WC predicts that the (11-20) surface plane of Ba2NiZn [R3m, rhombohedral] (6.5-Å-thick slab) has a work function of 1.31 eV.
r2SCAN gives the (0001) surface plane of Co2Pt3Ni [P-3m1, trigonal] (12.9-Å-thick slab) a work function of 4.85 eV.
r2SCAN gives the (001) surface plane of LaRhGe2 [Cmcm, orthorhombic] (8.7-Å-thick slab) a work function of 3.95 eV.
vdW-DF3-opt1 predicts that the (100) surface plane of Cu8Ge [I4/mmm, tetragonal] (15.3-Å-thick slab) has a work function of 4.62 eV.